DFT results

- orthorhombic Pd13Bi3 [Amm2]: r2SCAN meta-GGA mean net atomic charge of Pd from Bader analysis -0.16 e, mean net atomic charge of Bi from Bader analysis 0.68 e
- CaY4S4 [C2/m]: r2SCAN meta-GGA mean net atomic charge of Ca from Bader analysis 1.41 e, mean net atomic charge of Y from Bader analysis 1.35 e, mean net atomic charge of S from Bader analysis -1.71 e